{"compound": "La5Pd2In", "space_group": "I4/mcm", "method": "r²SCAN", "smallest palladium–palladium separation d_min [Å]": 3.08, "nearest-neighbour La–Pd distance [Å]": 3.12, "nearest-neighbour La–In distance [Å]": 3.47}
{"compound": "zinc tantalum oxide (Zn4Ta2O9)", "space_group": "P-1", "method": "r²SCAN", "nearest-neighbour Ta–O distance [Å]": 1.89, "nearest-neighbour Zn–O distance [Å]": 1.90}
{"compound": "scandium copper boride (ScCuB4)", "space_group": "Pbam", "method": "r²SCAN", "smallest boron–boron separation d_min [Å]": 1.71, "nearest-neighbour Cu–B distance [Å]": 2.20, "nearest-neighbour Sc–B distance [Å]": 2.52}
{"compound": "barium zinc nitride (Ba6ZnN2)", "space_group": "C2/m", "method": "r²SCAN+rVV10", "nearest-neighbour Ba–N distance [Å]": 2.50, "nearest-neighbour Ba–Zn distance [Å]": 3.39}
{"compound": "Na6CaI8", "space_group": "Fm-3m", "method": "r²SCAN+rVV10", "nearest-neighbour Ca–I distance [Å]": 3.14, "nearest-neighbour Na–I distance [Å]": 3.19}
{"compound": "Mg-Cu-Ag compound Mg4CuAg", "space_group": "I422", "method": "r²SCAN", "nearest-neighbour Cu–Ag distance [Å]": 2.71, "nearest-neighbour Mg–Cu distance [Å]": 2.78}
{"compound": "Cs2Th(NO3)6", "space_group": "P21/c", "method": "r²SCAN", "nearest-neighbour N–O distance [Å]": 1.21, "nearest-neighbour Th–O distance [Å]": 2.55, "nearest-neighbour Cs–O distance [Å]": 3.15}
{"compound": "EuBrCl", "space_group": "Pnma", "method": "r²SCAN+rVV10", "nearest-neighbour Eu–Cl distance [Å]": 2.92, "nearest-neighbour Eu–Br distance [Å]": 3.23}
{"compound": "Hf3NiRh2InAl2", "space_group": "Amm2", "method": "r²SCAN", "nearest-neighbour Ni–Al distance [Å]": 2.43, "nearest-neighbour Ni–In distance [Å]": 2.61, "nearest-neighbour Hf–Rh distance [Å]": 2.68, "nearest-neighbour Hf–Ni distance [Å]": 2.70}
{"compound": "Ta-Ru compound TaRu3", "space_group": "I4/mmm", "method": "r²SCAN", "nearest-neighbour Ta–Ru distance [Å]": 2.69, "smallest ruthenium–ruthenium separation d_min [Å]": 2.71}
{"compound": "Mg-Ga-Al compound Mg2Ga2Al", "space_group": "P4/mbm", "method": "r²SCAN", "smallest gallium–gallium separation d_min [Å]": 2.53, "nearest-neighbour Ga–Al distance [Å]": 2.62, "nearest-neighbour Mg–Ga distance [Å]": 2.80}
{"compound": "Ni-Mn-Al compound Ni2MnAl", "space_group": "I4/mmm", "method": "r²SCAN", "nearest-neighbour Ni–Al distance [Å]": 2.50, "nearest-neighbour Ni–Mn distance [Å]": 2.50}